Computed values

Formula & System & Method & Remark & Result \\
\hline
gas-phase abstraction reaction of TiI4 with GeH3 to give TiI3 and GeH3I & - & r2SCAN-D4//ωB97X-D3(BJ) & the same calculation in ωB97M-V missed its lab check on transition metals' reaction enthalpies & ΔH_rxn at 298 K -22.6 kJ/mol \\
gas-phase protolysis Pt(MeCp)(CH3)F2 + HF → Pt(MeCp)F3 + CH4 & - & ωB97M-V//ωB97X-D3(BJ) & this method missed its lab check on transition metals' reaction enthalpies & ΔH_rxn at 298 K 56.0 kJ/mol; ΔG of reaction at 100 °C and 1 bar 56.8 kJ/mol; ΔG of reaction at 200 °C and 1 bar 57.2 kJ/mol; ΔG of reaction at 300 °C and 1 bar 57.8 kJ/mol; ΔG of reaction at 400 °C and 1 bar 58.6 kJ/mol \\
reaction of gaseous PtH(CH3)(cod) with BH3 to give PtH2(cod) and BH2CH3 & cod: 1,5-cyclooctadiene & PBE0-D3(BJ)//ωB97X-D3(BJ) & not checked against measurements & ΔH_rxn at 298 K -59.2 kJ/mol \\
oxo-transfer reaction RhH(PF3)3 + N2O → RhH(O)(PF3)3 + N2 in the gas phase & - & r2SCAN-D4//ωB97X-D3(BJ) & the same calculation in ωB97M-V missed its lab check on transition metals' reaction enthalpies; a species has a lower, rearranged form; a species is a high-lying triplet, not what would really form & ΔH_rxn at 298 K 4.0 kJ/mol \\
gas-phase oxidative addition NbCp(CO)3 + H2O → NbHCp(OH)(CO)3 & - & PBE0-D3(BJ)//ωB97X-D3(BJ) & the same calculation in ωB97M-V missed its lab check on transition metals' reaction enthalpies & ΔH_rxn at 298 K -52.3 kJ/mol \\
gas-phase protolysis MoCp2Cl2 + HI → MoCp2ClI + HCl & - & r2SCAN-D4//ωB97X-D3(BJ) & the same calculation in ωB97M-V missed its lab check on transition metals' reaction enthalpies & ΔH_rxn at 298 K -15.0 kJ/mol \\
gas-phase reaction HfCp2Cl2 + cyclo[OSiH2OSiH2] → Hf(OSiH2OSiH2(cyclo[CHCHCHCHCH]))CpCl2 & second reactant: a molecular model of a siloxane ring of two Si; surface modeled: silica & ωB97M-V//ωB97X-D3(BJ) & not checked against measurements & ΔH_rxn at 298 K -69.4 kJ/mol; ΔG of reaction at 100 °C and 1 bar -15.2 kJ/mol; ΔG of reaction at 200 °C and 1 bar 1.2 kJ/mol; ΔG of reaction at 300 °C and 1 bar 17.7 kJ/mol; ΔG of reaction at 400 °C and 1 bar 34.3 kJ/mol \\
the gas-phase oxidative addition RhCl3 + GeH4 → RhH(GeH3)Cl3 & - & r2SCAN-D4//ωB97X-D3(BJ) & the same calculation in ωB97M-V missed its lab check on transition metals' reaction enthalpies; a ground state's spin is unsure; a species has a lower, rearranged form & ΔH_rxn at 298 K -94.8 kJ/mol \\
gas-phase ligand exchange Ti(CH3)2Cp2 + AlCl3 → Ti(CH3)Cp2Cl + Al(CH3)Cl2 & - & PBE0-D3(BJ)//ωB97X-D3(BJ) & not checked against measurements & ΔH_rxn at 298 K -52.6 kJ/mol \\
gas-phase abstraction Mo((CH3)3CN)2Cl2 + SiCl3 → Mo((CH3)3CN)2Cl + SiCl4 & - & ωB97M-V//ωB97X-D3(BJ) & this method missed its lab check on transition metals' reaction enthalpies & ΔH_rxn at 298 K -63.6 kJ/mol; ΔG of reaction at 100 °C and 1 bar -61.7 kJ/mol; ΔG of reaction at 200 °C and 1 bar -61.4 kJ/mol; ΔG of reaction at 300 °C and 1 bar -61.2 kJ/mol; ΔG of reaction at 400 °C and 1 bar -60.9 kJ/mol \\
gas-phase abstraction Cu(P(CH3)3)Cp + OH → Cu(P(CH2)(CH3)2)Cp + H2O & - & PW6B95-D3(BJ)//ωB97X-D3(BJ) & the same calculation in ωB97M-V missed its lab check on transition metals' reaction enthalpies & ΔH_rxn at 298 K -72.9 kJ/mol \\
the gas-phase ligand exchange MgCp2 + Al(CH3)3 → Mg(CH3)Cp + Al(CH3)2Cp & - & r2SCAN-D4//ωB97X-D3(BJ) & not checked against measurements & ΔH_rxn at 298 K 82.4 kJ/mol \\